Task: estimate the PBEsol result for Ba2AlTaO6 (barium aluminum tantalate) [P4/mmm, tetragonal] (-1% biaxial strain in the (001) plane) (remark: doubtful).
Answer: hole effective mass (harmonic mean over directions) 1.408 m₀